DFT results

Q: What does DD-r²SCANH with spin-orbit coupling give for Mg2HgTe3 (space group Cc)?
A: The DD-r2SCANH minimum direct gap minus fundamental gap is 0.00 eV.

Q: What does r²SCAN+rVV10 give for MnNi7 (space group Fm-3m)?
A: The ρ is 9.02 g/cm3, the energy relative to competing phases is 17 meV atom⁻¹, the cohesive energy of the solid is 4.81 eV per atom and the Fermi-level density of states is 0.91 per eV per atom.

Q: What does r2SCAN give for the (100) surface of perovskite SrIrO3 (space group Pnma)?
A: The surface energy γ is 1.13 J/m^2.

Task: estimate the r2SCAN result for Zn4TeS3 (space group P-43m).
Answer: formation energy -0.82 eV per atom

Task: estimate the HSE06 result for Ba3Ta4O12 (space group Im-3m).
Answer: formation energy -3.01 eV per atom

Q: What does r²SCAN+rVV10 give for As3Se2 (space group R-3m)?
A: The ρ is 5.66 g/cm3, the energy relative to competing phases is 70 meV atom⁻¹, the cohesive energy of the solid is 2.94 eV per atom and the Fermi-level density of states is 0.41 per eV per atom.

Q: What does HSE06 give for SrGa2As2 (space group P2/m)?
A: The formation energy is -0.75 eV per atom.

Task: estimate the r²SCAN+rVV10 result for the (116) surface of CuIn2AsTe2 (space group I-4m2).
Answer: E_vac − E_VBM (semilocal DFT) 4.74 eV and EA (semi-local DFT) 4.46 eV